r2SCAN+rVV10 gives a C atom (bonded to 3 H and N; one of 6 alike) of intact adsorbed HfCp(NMe2)3 on uncovered (0001) face of ruthenium (adsorbed at an areal density of 0.99/nm²) a minimum bond distance r$_{min}$(C–H) of 1.09 angstrom, a d$_{max}$(C–H) of 1.12 angstrom, a bonded C–N distance of 1.46 angstrom and a height h above the top non-H atom of the adsorbate-free slab of 2.7 angstrom.
r2SCAN+rVV10 predicts that a C atom (in C9H24HfN3; bonded to 3 H and N; one of 3 alike) of the adsorbed product of the step O-H* + Hf(NEtMe)4 → O-Hf(NEtMe)3* + HNEtMe on hydroxylated α-Al2O3(0001), with 15.3 bridging OH per nm² (coverage 0.73 per nm²) (remark: the product may have lower forms) has a minimum bond distance r$_{min}$(C–H) of 1.09 angstrom, a d$_{max}$(C–H) of 1.10 angstrom, a bonded C–N distance of 1.44 angstrom and a height h above the top non-H atom of the adsorbate-free slab of 2.8 angstrom.
r2SCAN+rVV10 predicts that a C atom (in C4H10AlO; bonded to 3 H and C; C-C 1.51 Å) of reacted AlMe2(OiPr) (split into C4H10AlO (on Ir and O) and CH3 (on O)) on (2×2)-O_fcc/Ir(111) at θ_O = 0.25 (adsorbed at an areal density of 0.98/nm²) (remark: other products may be lower) has a minimum bond distance r$_{min}$(C–H) of 1.09 angstrom, a d$_{max}$(C–H) of 1.11 angstrom and a height h above the top non-H atom of the adsorbate-free slab of 1.8 angstrom.
r2SCAN+rVV10 predicts that a C atom (in a molecule with no bond to the surface; bonded to 3 H and C; one of 2 alike) of intact adsorbed acetone on silanol-terminated SiO$_2$ (α-cristobalite, (101) face) with 4.9 single ≡Si–OH sites per nm² (adsorbed at an areal density of 0.61/nm²) has a minimum bond distance r$_{min}$(C–H) of 1.09 angstrom, a d$_{max}$(C–H) of 1.10 angstrom, a r(C-C) of 1.49 angstrom and a height h above the top non-H atom of the adsorbate-free slab of 1.7 angstrom.
r2SCAN+rVV10 gives a C atom (bonded to 3 H and C; one of 2 alike) of intact adsorbed AlMe2(OiPr) on bare RuAl(110) surface (adsorbed at an areal density of 1.00/nm²) (remark: at best metastable, as a reacted form is lower) a minimum bond distance r$_{min}$(C–H) of 1.09 angstrom, a d$_{max}$(C–H) of 1.12 angstrom, a r(C-C) of 1.51 angstrom and a height h above the top non-H atom of the adsorbate-free slab of 3.0 angstrom.
r2SCAN+rVV10 gives a C atom (in CH3O; bonded to 3 H and O) of reacted SiMe3(OMe) (split into C3H9Si (on O) and CH3O (on Hf)) on hydroxylated ($\bar{1}$11) face of monoclinic-phase HfO$_2$ bearing 2.3 terminal and 2.3 bridging OH groups per square nanometer (adsorbed at an areal density of 0.76/nm²) (remark: other products may be lower) a minimum bond distance r$_{min}$(C–H) of 1.09 angstrom, a d$_{max}$(C–H) of 1.10 angstrom, a bonded C–O distance of 1.41 angstrom and a height h above the top non-H atom of the adsorbate-free slab of 1.0 angstrom.
r2SCAN+rVV10 gives a C atom (bonded to 3 H and N; one of 4 alike) of intact adsorbed SiMe2(NMe2)2 on bare Mo(110) (coverage 0.89 per nm²) (remark: at best metastable, as a reacted form is lower) a minimum bond distance r$_{min}$(C–H) of 1.09 angstrom, a d$_{max}$(C–H) of 1.10 angstrom, a bonded C–N distance of 1.49 angstrom and a height h above the top non-H atom of the adsorbate-free slab of 3.0 angstrom.
r2SCAN+rVV10 predicts that a C atom (in C2H5; bonded to 2 H and C, and to 2 Rh of the surface) of reacted ZnEt2 (split into C2H5Zn (on Rh) and C2H5 (on Rh)) on uncovered (111) face of rhodium (adsorbed at an areal density of 1.01/nm²) (remark: other products may be lower) has a minimum bond distance r$_{min}$(C–H) of 1.10 angstrom, a d$_{max}$(C–H) of 1.16 angstrom, a r(C-C) of 1.52 angstrom, a shortest C–Rh bond length to the surface of 2.10 angstrom, a longest C–Rh(surf) bond length of 2.35 angstrom and a height h above the top non-H atom of the adsorbate-free slab of 1.9 angstrom.